Computed values

Calculations on Al(CH3)3_ads + RuOF4_ads → Al(CH3)3F_ads + RuOF3_ads over Ru(0001) with RPBE//rev-vdW-DF2 (remark: only an estimate, as no saddle converged; the top lies below the separated reactants or products) yield a reaction barrier referenced to the separately adsorbed reactants of -0.27 eV.

With ωB97X-D3(BJ), we obtain for gaseous AlMe2(SiH3)⁺ (doublet, cation of: dimethyl(silyl)aluminium) a central atom–ligand distance d(Al–C) of 1.921 Å, a r(Al-Si) of 2.759 Å, a θ_C-Al-C of 151 deg, a smallest C–Al–Si bond angle of 104 deg and a largest ∠C–Al–Si of 105 deg.

Calculations on an interstitial H2 in amorphous InGaZnO_x (In:Ga:Zn = 5:1:3) (Fermi level at the conduction band minimum, against H2 gas) with DD-PBE0 (remark: a learned potential made the glass; not checked against measurements) yield a spread (1σ) in formation energy over sites adjacent to voids for H2 that stays intact at charge 0 of 0.15 eV.

With PBEsol, we obtain for the band of the bend of OH bonded to three Hf (mixed with the bend of OH bonded to two Hf; the higher in wavenumber of 2 such; one mode per cell) at the reacting site after the step O-H* + HfCl4 → O-HfCl3* + HCl on hydroxylated (001) face of monoclinic-phase HfO2 with bridge-bonded OH at an areal density of 7.6 nm⁻² (1.1 nm² cell) (remark: not checked against measurements; the product may have lower forms; rough, from few k-points) a total in-plane IR intensity per cell (both components added) of 100 km/mol.

With r²SCAN, we obtain for an O atom (bonded to 1 Ga and 3 Zn; 3.74 Å from the defect) at interstitial H (charge +1; as a hydroxyl; nearest metals Zn at 2.5 Å, Zn at 2.6 Å, In at 2.7 Å, In at 2.8 Å and Ga at 2.9 Å) in amorphous In-Ga-Zn oxide (In:Ga:Zn = 1:1:2) (remark: such values missed their lab check; a learned potential made the glass; includes a lasting rearrangement of the glass) a ¹⁷O C_Q of -2.67 MHz and an electric field gradient asymmetry parameter of 0.61.

With r²SCAN, we obtain for a Mg_i center in carbon (Fd-3m, No. 227) (in the lowest form on its migration path) (remark: this method missed its lab check) a relaxation volume (charge state +2, electron reservoir at the VBM) of 14.6 Å3 and a relaxation volume in charge state +2 with the Fermi level at the conduction band minimum of 16.3 Å3.

With r²SCAN, we obtain for SrAg5 (P6/mmm, No. 191) (r2SCAN structure) a G/A (ballistic) across (0001) of 0.768 ×10¹⁵ S/m², a G/A (ballistic) across (10-10) of 0.526 ×10¹⁵ S/m², a G/A (ballistic) across (11-20) of 0.539 ×10¹⁵ S/m² and a G/A (ballistic) across (10-11) of 0.704 ×10¹⁵ S/m².

With HSE06 on r²SCAN geometries, we obtain for an O atom (of a hydroxyl; neighbours Ga at 1.96 Å (which has 4 O), In at 2.23 Å (5 O), Zn at 2.25 Å (4 O); H at 0.969 Å; 0.97 Å from the defect) at interstitial H (charge -1; as a hydroxyl; nearest metals Ga at 2.4 Å, Zn at 2.6 Å, In at 2.6 Å, Ga at 3.0 Å and Ga at 3.1 Å) in low-density a-InGaZnO4 (ρ = 4.75 g/cm³) (remark: such values missed their lab check; a learned potential made the glass; metals trap two of the electrons, and in HSE06 such forms are almost never as stable as charge +1; includes a lasting rearrangement of the glass) a ¹⁷O C_Q of -7.01 MHz and an electric field gradient asymmetry parameter of 0.61.

With DD-r²SCAN, we obtain for a Mg_Si center in alpha-quartz silica (P3221, No. 154) (net spin 0 μB at charge 0 and 1 μB at charge -1) (remark: it has rearranged away from the named sites) a (0/-) defect level above the top of the valence band of 3.42 eV and a (0/-) defect level below the bottom of the conduction band of 7.16 eV.

Calculations on the bcc Mo(110) / 7 atomic planes of Ta-terminated rock-salt TaN(111) / fcc Cu(111) junction (listed from the bottom up, matched at 10:9:12 surface cells, strained by up to 3.8%, each crystal's close-packed rows turned from the last one's by 0° then 29°) with PBEsol + Landauer transport (remark: the same calculation in r2SCAN missed its lab check on sharp joins of pure metals; an idealized interface; a lower structure may exist) yield a RA of 2.81 fΩ m², a mean electron reflectance for upward incidence from the lower Mo of 77.3 %, a mean probability of electron backscattering into the upper Cu for incidence from that side of 75.5 % and a Landauer–Büttiker conductance per unit area of 0.2721 ×10¹⁵ S/m².

Calculations on a wurtzite Al0.67Sc0.33N(0001) thin-film capacitor with its top and bottom Pt(111) electrodes shorted together (8 cation planes thick, ordered alloy with zigzag chains of the rarer cation, fcc Pt strained to fit the film, abrupt single-domain model, with 1/3 N removed and 1/3 O added for each outermost cation at its top interface, polarized away from the top interface) with r²SCAN+rVV10 (remark: the same calculation in HSE06 missed its lab check) yield an EC − EF at the interface that the polarisation points away from of 2.01 eV, a φBn at the interface where P points from the film into the electrode of 2.21 eV, a Schottky barrier for holes ΦBp (P away from the contact) of 1.34 eV and a p-type Schottky barrier with polarisation pointing towards the interface of 1.14 eV.

Calculations on an O atom (bonded to 3 In and 1 Ga; 3.91 Å from the defect) at interstitial H (charge -1; as a hydroxyl; nearest metals In at 2.4 Å, In at 2.6 Å, In at 2.7 Å, In at 2.8 Å and Ga at 3.1 Å) in amorphous indium gallium oxide with an atomic In:Ga ratio of 2:1 with r²SCAN (remark: such values missed their lab check; a learned potential made the glass; metals trap two of the electrons, and in HSE06 such forms are almost never as stable as charge +1; the sign means little, as η is near 1) yield a ¹⁷O C_Q of -1.09 MHz and an electric field gradient asymmetry parameter of 0.99.

Calculations on the gas-phase dissociative ionization e⁻ + CH2NH2 → CH2=NH + H⁺ + 2 e⁻ (parent molecule: aminomethyl radical) with ωB97M-V//ωB97X-D3(BJ) (remark: not checked against measurements) yield a reaction threshold energy from thermochemistry at 0 K of 15.07 eV.

Calculations on the dissociation of adsorbed CH2C(CH)OH into adsorbed CH2C(CH)O and H on Ni(111) with rev-vdW-DF2 (remark: this method missed its lab check) yield an activation barrier relative to the adsorbed reactant of 0.96 eV.

Calculations on MoCl5 adsorbed on a full inhibitor layer of (dimethylamino)trimethylsilane (bound by SiMe3(NMe2) + H* → SiC3H9* + C2H7N; 3.4 per nm²), less one molecule per cell, on amorphous TiO2 with 4.1×10¹⁴ OH/cm² (1.46 nm² cell, gas at 10 Pa) with transition-state theory on r²SCAN+rVV10 (remark: not checked against measurements; one patch of a glass that a learned potential made; with estimated vibrations) yield a log10 θ_mol,eq (fractional, non-reactive) at 400 °C of -8.1.

Calculations on a Pt atom (bonded to 12 Pt at 2.74 to 2.83 Å; 4.6 Å into the electrode from the electrode's outer plane) in a stack of a-ZrO2 between platinum (111) contacts with r²SCAN ΔSCF (remark: atoms' shifts narrowly missed their lab check; one small model of the interface) yield a Pt 4f chemical shift from the mean binding energy in the electrode interior of 0.01 eV.